Calculated properties

SevenNet-l3i5 (machine-learned potential) gives Pd2Ni2GeSi3 (space group Pm) (+3% biaxial strain in the (001) plane) a volume of 14.3 Å³/atom.
PBE gives Fe3C2 (space group Pnma) a formation energy of 0.12 eV/atom.
PBEsol gives ordered Mg0.2Cd0.8O (space group Cm) (+1% strain applied along the [010] axis) a lattice constant a of 11.62 Å, a lattice constant b of 3.514 Å, a lattice constant c of 8.583 Å, a density of 6.059 g/cm³, a mean distance to the nearest neighbour of 2.102 Å and a shortest distance from O to its first shell of neighbours of 1.972 Å.
MACE-MPA-0 (machine-learned potential) predicts that WPt2 (space group Immm) has a volume of 15.5 Å³/atom.
r2SCAN predicts that CdMnV2O6 (space group Pc) has a net magnetic moment of 0.00 μB/atom.
GFN1-xTB (tight binding) gives ordered CuCl0.75Br0.25 (space group P3m1) (+2.4% strain applied along the [1-100] axis) a volume of 21.8 Å³/atom.
PBEsol predicts that RbMg4ScAs4 (space group P2/m) (biaxial ε_∥ = +3%, (001) plane) has a lattice constant a of 7.268 Å, a lattice constant b of 4.453 Å, a lattice constant c of 7.494 Å, a density of 3.610 g/cm³, a mean distance to the nearest neighbour of 2.714 Å and a shortest distance from Rb to its first shell of neighbours of 3.164 Å.
SCAN predicts that HfNbAlC (space group P3m1) (remark: doubtful: it includes the strain energy of another functional's geometry) has a formation energy of -0.70 eV/atom.
PBEsol predicts that TaN (space group P63/mmc) (at the lattice parameters of HfN) has a mean distance to the nearest neighbour of 2.248 Å and a mean distance from the Ta site to its 6 nearest neighbours of 2.248 Å.
PET-OMAD-S (machine-learned potential) gives HfWO4 (space group P21) (+3.6% strain applied along the [100] axis) an energy relative to the unstrained cell of 8.285 meV/atom and a uniaxial stress, positive in tension of 7.177 GPa.
LDA gives PtBrCl (space group Cc) a mean electron effective mass of 0.58 m_e.
MACE-MPA-0 (machine-learned potential) predicts that AlBa2NbO6 (space group P4/mmm) has a formation energy of -2.96 eV/atom.
r2SCAN predicts that Mn2As3O10 (space group P21/m) has a largest spin moment on one atom of 4.200 μB.
WC predicts that zincblende HfC has a calculated smallest direct gap of 0.194 eV.
PW91 gives Co2PdSi6 (space group Immm) a volume of 14.1 Å³/atom.
PBE predicts that B4 MgO has a lowest optical phonon at the zone centre (negative if imaginary) of 186.8 cm⁻¹ and a mean electronic relative permittivity of 2.982. In experiments on MgO (Fm-3m), the electronic permittivity is 3.01 (single crystal, two-oscillator Lorentz fit, IR reflectance dispersion analysis).